Computed values

| Crystal | Space group | Method | Imaginary part of the interband dielectric function at 0.5 eV | Imaginary part of the interband dielectric function at 0.75 eV | Imaginary part of the interband dielectric function at 1 eV | Imaginary part of the interband dielectric function at 1.25 eV | Imaginary part of the interband dielectric function at 1.5 eV | Imaginary part of the interband dielectric function at 2 eV |
|---|---|---|---|---|---|---|---|---|
| Pd$_2$Fe | Immm, no. 71 | r2SCAN | 26 | 20 | 23 | 31 | 28 | 31 |